Computed values

InCuHgSiS4 (space group I-4) by r2SCAN+SOC -> formation energy -0.38 eV/atom
MgMoPd6 (space group P4/mmm) by HSE06 -> calculated band gap 0.00 eV
Cd6Zn2SSe7 (space group P3m1) by r²SCAN -> hole mass (harmonic mean over directions) 0.339 m_e
Ga2AlNP2 (space group I-4m2), biaxial ε_∥ = -1.2%, (001) plane by r²SCAN -> lattice constant a 3.605 Å, lattice constant c 15.53 Å, density 3.988 g/cm³, mean distance to the nearest neighbour 2.185 Å, shortest distance from N to its first shell of neighbours 2.063 Å, longest distance from N to its first shell of neighbours 2.063 Å
Ag4S3 (space group I41/amd) by r2SCAN+D3(BJ) -> formation energy -0.01 eV/atom
K2NaLiSSe (space group Pmm2) by r²SCAN -> lattice constant a 4.551 Å, lattice constant b 4.554 Å, lattice constant c 7.331 Å, density 2.395 g/cm³, mean distance to the nearest neighbour 2.902 Å, shortest distance from K to its first shell of neighbours 3.242 Å
La2AgAuIn2Ga4 (space group C2), +0.8% biaxial strain in the (001) plane by vdW-DF-C09 -> density of states within about 0.2 eV of the Fermi level 0.308 states/eV per atom
In4HgSeTe2 (space group P2/m), at 4 GPa by HSEsol -> volume 25.2 Å³/atom